Calculated properties

formula & space group & system & theory & strain energy [meV/atom] & shear stress component [GPa] \\
\hline
Ga$_{3}$AlN$_{3}$P & P3m1, No. 156 & shear strain of +3% between the [11-20] and [1-100] directions & PET-MAD-S 1.6 (machine-learned potential) & 2.766 & 2.276 \\